Calculations on the (111) facet of tetragonal WTa₃ in #123 with r2SCAN yield a surface energy of 2.97 J/m^2.

With r²SCAN+rVV10, we obtain for Na4CdO3 in Cc a mean atomic volume of 15.6 Å³ per atom.